First-principles data

Calculations on one impact of a neutral 50 eV Kr atom on Si(100)-(2×1), with one Cl on each dimer atom (incident along the normal, on a line that passes 1.91 Å from Si 1.2 Å below the top and 0.14 Å from Si 2.5 Å below the top, slab at 0 K, depths below the host's highest atom, negative above it) with r2SCAN molecular dynamics (remark: the slab is thin for this impact; one trajectory, not a mean) yield a depth coordinate of the projectile at time 796.2 fs of -4.44 Å.

Calculations on one impact of a neutral 50 eV Ar atom on fluorinated monoclinic HfO2(-111), with 18.3 F per nm², after adding 6.1 HF per nm² (along the surface normal, aiming point 0.1 Å from the uppermost Hf atom, trajectory missing F 1.6 Å above the top by 1.11 Å and F 1.2 Å above the top by 1.72 Å, 0 K slab, depth d > 0 below the host's highest atom, d < 0 above it) with r2SCAN molecular dynamics (remark: one trajectory, not a mean) yield a depth coordinate of the projectile at time 27.4 fs of -1.42 Å, a depth coordinate of the projectile at time 37.3 fs of -1.88 Å, a depth coordinate of the projectile at time 46 fs of -2.44 Å, a depth coordinate of the projectile at time 54.6 fs of -3.00 Å and a depth coordinate of the projectile at time 62.9 fs of -3.55 Å.